Simulation summary

With r2SCAN meta-GGA, we obtain for ordered Cd0.6Hg0.4Se (I-4m2) (ε_[100] = +1%, uniaxial) (remark: without LO-TO splitting) a highest phonon wavenumber at q = 0 (without LO–TO splitting) of 188 cm⁻¹.
Calculations on MoRhNi (P63/mmc) with PET-OMat-S (machine-learned potential) (remark: without LO-TO splitting) yield a highest phonon wavenumber at q = 0 (without LO–TO splitting) of 244 cm⁻¹.
With r2SCAN+rVV10, we obtain for PdS6F2 (C2/m) (remark: without LO-TO splitting) a highest phonon wavenumber at q = 0 (without LO–TO splitting) of 542 cm⁻¹.
With r2SCAN meta-GGA, we obtain for Mn2FeIn (F-43m) (on the lattice of Mn2FeAl) (remark: without LO-TO splitting) a highest phonon wavenumber at q = 0 (without LO–TO splitting) of 242 cm⁻¹.
With DFT (PBEsol), we obtain for ordered Hg0.25Mg0.75S (P-4m2) (remark: without LO-TO splitting) a highest phonon wavenumber at q = 0 (without LO–TO splitting) of 383 cm⁻¹.
With HSE06 hybrid DFT, we obtain for the zirconium nickel silicide ZrNi6Si4 (P-6m2) (remark: without LO-TO splitting) a highest phonon wavenumber at q = 0 (without LO–TO splitting) of 423 cm⁻¹.
With HSE06 hybrid DFT, we obtain for the calcium rhodium nickel germanide Ca2RhNiGe2 (P-4m2) (remark: without LO-TO splitting) a highest phonon wavenumber at q = 0 (without LO–TO splitting) of 238 cm⁻¹.
Calculations on A15 V3Ir (Pm-3n) (sheared by +2.25% between the [001] and [110] axes) with PET-OMat-S (machine-learned potential) (remark: doubtful: the differences between the cells may be largely numerical noise or rounding; without LO-TO splitting) yield a highest phonon wavenumber at q = 0 (without LO–TO splitting) of 332 cm⁻¹.
With PET-MAD-S 1.6+D3(BJ) (machine-learned potential), we obtain for ScHBrI (P6_3mc) (remark: without LO-TO splitting) a highest phonon wavenumber at q = 0 (without LO–TO splitting) of 927 cm⁻¹.
With MACE-MPA-0 (machine-learned potential), we obtain for the lanthanum palladium oxide La4Pd3O8 (I4/mmm) ((001) in-plane biaxial strain of +1.6%) (remark: without LO-TO splitting) a highest phonon wavenumber at q = 0 (without LO–TO splitting) of 494 cm⁻¹.
Calculations on the potassium iridium selenide KIrSe2 (R-3m) with HSE06 hybrid DFT (remark: without LO-TO splitting) yield a highest phonon wavenumber at q = 0 (without LO–TO splitting) of 228 cm⁻¹.
Calculations on LiAl3As2Se2 (P-4m2) with r2SCAN meta-GGA (remark: without LO-TO splitting) yield a highest phonon wavenumber at q = 0 (without LO–TO splitting) of 411 cm⁻¹.